| Crystal | Functional | Remark | Result |
|---|---|---|---|
| MoO3(100) (Pnma) deposited on GaSe(0001) (P-6m2) | r2SCAN+rVV10 with HSE06 band edges | - | VBM of MoO3 relative to GaSe -2.79 eV; CBM of MoO3 relative to GaSe -1.36 eV |
| Pnma GeSe(100) on P-3m1 Pr2O3(0001), fit 2 | r2SCAN+rVV10 with HSE06 band edges | 4f levels left out | VBM of GeSe relative to Pr2O3 2.34 eV; CBM of GeSe relative to Pr2O3 -1.53 eV |
| CoAsS(120) (Pca2_1) deposited on CuInS2(101) (I-42d) | r2SCAN+rVV10 with HSE06 band edges | - | VBM of CoAsS relative to CuInS2 -0.198 eV; CBM of CoAsS relative to CuInS2 0.398 eV |
| KBiS2(10-11) (R-3m) deposited on BaMg2P2(0001) (P-3m1), coincidence cell 2 | r2SCAN+rVV10 with HSE06 band edges | - | VBM of KBiS2 relative to BaMg2P2 -0.610 eV; CBM of KBiS2 relative to BaMg2P2 -0.674 eV |
| C2/c Nb2O5(100) on P-31m BaSb2O6(10-11) | r2SCAN+rVV10 with HSE06 band edges | - | VBM of Nb2O5 relative to BaSb2O6 0.358 eV; CBM of Nb2O5 relative to BaSb2O6 -0.401 eV |
| AlAs(100) (F-43m) deposited on Cu2CdSnS4(001) (I-42m) | r2SCAN+rVV10 with HSE06 band edges | - | VBM of AlAs relative to Cu2CdSnS4 0.997 eV; CBM of AlAs relative to Cu2CdSnS4 1.91 eV |
| Si3N4(10-10) (P31c) deposited on ScAuSn(110) (F-43m) | r2SCAN+rVV10 with HSE06 band edges | - | VBM of Si3N4 relative to ScAuSn -2.58 eV; CBM of Si3N4 relative to ScAuSn 3.41 eV |
| La2O3(110) (Ia-3) deposited on AlP(110) (F-43m) | r2SCAN+rVV10 with HSE06 band edges | - | VBM of La2O3 relative to AlP -2.08 eV; CBM of La2O3 relative to AlP 0.567 eV |
| Fm-3m CaF2(110) on Fd-3m Ca2Ta2O7(110) | r2SCAN+rVV10 with HSE06 band edges | - | VBM of CaF2 relative to Ca2Ta2O7 -3.57 eV; CBM of CaF2 relative to Ca2Ta2O7 2.21 eV |
| K2SnCl6(111) (Fm-3m) deposited on Si(111) (Fd-3m) | r2SCAN+rVV10 with HSE06 band edges | - | VBM of K2SnCl6 relative to Si -1.20 eV; CBM of K2SnCl6 relative to Si 1.38 eV |
| C2/c Li3TaO4(001) on Pm-3m BaSnO3(100) | r2SCAN+rVV10 with HSE06 band edges | - | VBM of Li3TaO4 relative to BaSnO3 -0.501 eV; CBM of Li3TaO4 relative to BaSnO3 3.07 eV |
| Cmcm Al2TiO5(010) on P-3m1 CaO2H2(0001) | r2SCAN+rVV10 with HSE06 band edges | - | VBM of Al2TiO5 relative to CaO2H2 -1.06 eV; CBM of Al2TiO5 relative to CaO2H2 -2.48 eV |
| DyNiSb(110) (F-43m) deposited on CuGaS2(110) (I-42d) | r2SCAN+rVV10 with HSE06 band edges | 4f levels left out | VBM of DyNiSb relative to CuGaS2 0.896 eV; CBM of DyNiSb relative to CuGaS2 -0.856 eV |
| LaSeF(10-10) (P6_3/mmc) deposited on AgBr(100) (Fm-3m) | r2SCAN+rVV10 with HSE06 band edges | - | VBM of LaSeF relative to AgBr -0.246 eV; CBM of LaSeF relative to AgBr 0.258 eV |
| Pmc21 InGaN2(100) [wurtzite (11-20)] on I41/a BaWO4(001) | r2SCAN+rVV10 with HSE06 band edges | - | VBM of InGaN2 relative to BaWO4 2.49 eV; CBM of InGaN2 relative to BaWO4 -2.13 eV |
| CuBS2(103) (I-42d) deposited on InSb(100) (F-43m) | r2SCAN+rVV10 with HSE06 band edges | - | VBM of CuBS2 relative to InSb -1.33 eV; CBM of CuBS2 relative to InSb 1.32 eV |
| OsAs2(101) (Pnnm) deposited on AlSb(100) (F-43m) | r2SCAN+rVV10 with HSE06 band edges | - | VBM of OsAs2 relative to AlSb -0.0558 eV; CBM of OsAs2 relative to AlSb -0.356 eV |
| RbCaF3(100) (Pm-3m) deposited on Ba2PdF6(100) (Cmce) | r2SCAN+rVV10 with HSE06 band edges | - | VBM of RbCaF3 relative to Ba2PdF6 -3.30 eV; CBM of RbCaF3 relative to Ba2PdF6 1.39 eV |
| Pm-3m CsCl(100) on I4/mmm Ba4As2O(001) | r2SCAN+rVV10 with HSE06 band edges | - | VBM of CsCl relative to Ba4As2O -4.87 eV; CBM of CsCl relative to Ba4As2O 0.582 eV |
| RbPrSe2(0001) (R-3m) deposited on WSe2(0001) (P6_3/mmc) | r2SCAN+rVV10 with HSE06 band edges | 4f levels left out | VBM of RbPrSe2 relative to WSe2 1.07 eV; CBM of RbPrSe2 relative to WSe2 2.17 eV |
| F-43m ZnS(100) on P-43m Cu3TaS4(100), fit 2 | r2SCAN+rVV10 with HSE06 band edges | - | VBM of ZnS relative to Cu3TaS4 0.331 eV; CBM of ZnS relative to Cu3TaS4 0.887 eV |
| P63mc CdSe(10-10) on P3221 CaIr2P2(10-10) | r2SCAN+rVV10 with HSE06 band edges | - | VBM of CdSe relative to CaIr2P2 -1.20 eV; CBM of CdSe relative to CaIr2P2 -0.417 eV |
| I-42d CuGaS2(110) on Fm-3m BaS(100) | r2SCAN+rVV10 with HSE06 band edges | - | VBM of CuGaS2 relative to BaS 0.909 eV; CBM of CuGaS2 relative to BaS 0.0270 eV |
| Si(111) (Fd-3m) deposited on YPO4(100) (I4_1/amd) | r2SCAN+rVV10 with HSE06 band edges | - | VBM of Si relative to YPO4 4.30 eV; CBM of Si relative to YPO4 -2.46 eV |